Calculated properties

r²SCAN+rVV10 run on cubic Rb4U3PuS12 (Im-3m, no. 229) finished: n-type DOS effective mass = 9.6 m_0, CB effective density of states at room temperature = 7.4e+20 per cm³, energy separation to the next conduction band of the same spin = 0.00 eV, effective hole mass = 0.81 m_0, effective hole mass for density of states calculations = 3.1 m_0, effective DOS Nv (T = 300 K) = 1.4e+20 per cm³
r2SCAN run on tetragonal Sc3C4 (P4/mnc, no. 128) finished: mean Bader effective charge QB of Sc = 1.74 e, mean Bader effective charge QB of C = -1.30 e
r2SCAN run on Fe5RuAl6 (P2/m) finished: Fermi-level DOS projected onto Fe 3d orbitals (per eV per Fe atom) = 0.58, Fermi-level DOS projected onto Ru 4d orbitals (per eV per Ru atom) = 0.34, Fermi-level DOS projected onto Al 3p orbitals (per eV per Al atom) = 0.10
r²SCAN+U run on Ni3TeO8 (P2) finished: ΔHf = -0.89 eV per atom
r²SCAN+rVV10 run on KFe4HC13O13 (Cc) finished: Vzz(K) = -1.63 ×10²¹ V/m², ηQ(K) = 0.57, K quadrupolar coupling magnitude = 2.38 MHz, position of the highest-frequency peak in the potassium NQR spectrum = 1.25 MHz, Vzz(H) = -0.72 ×10²¹ V/m², ηQ(H) = 0.68
r²SCAN+rVV10 run on orthorhombic YBi3O4Cl4 (Pmm2, no. 25) finished: Vzz(Y) = 5.45 ×10²¹ V/m², ηQ(Y) = 0.28
r2SCAN run on KSrCoH6 (F-43m) finished: mean Bader effective charge QB of K = 0.78 e, mean Bader effective charge QB of Sr = 1.57 e, mean Bader effective charge QB of Co = 0.42 e, mean Bader effective charge QB of H = -0.46 e
r2SCAN run on cubic La6Pd13Cd4 (Im-3m, no. 229) finished: electronic density of states at the Fermi level N(EF) = 0.32 per eV per atom